First-principles data

Nb6PtPd (P4/mmm) by RPBE → electronic density of states near the Fermi level (within about 0.2 eV) 1.049 states/eV per atom
rock-salt ScN (Fm-3m), on the lattice of HfN by DFT (LDA) → electronic density of states near the Fermi level (within about 0.2 eV) 0.032 states/eV per atom
PdNiSi2 (Pmc21), +3% biaxial strain in the (100) plane, other dimensions held by DFT-PBEsol → electronic density of states near the Fermi level (within about 0.2 eV) 0.310 states/eV per atom, strain energy 26.48 meV atom⁻¹, mean in-plane stress σ_∥ (positive = tensile) 9.948 GPa
face-centered cubic Na by AM05 → electronic density of states near the Fermi level (within about 0.2 eV) 0.462 states/eV per atom, average Fermi velocity 10.57 10⁵ m/s, Drude ħω_p (rms average over x, y and z) 6.023 eV, product of resistivity and electron mean free path, averaged over directions 13.97 10⁻¹⁶ Ω m² [experiment: Na (Im-3m): plasma energy = 5.91 eV (from optical plasma edge, core polarisation neglected)]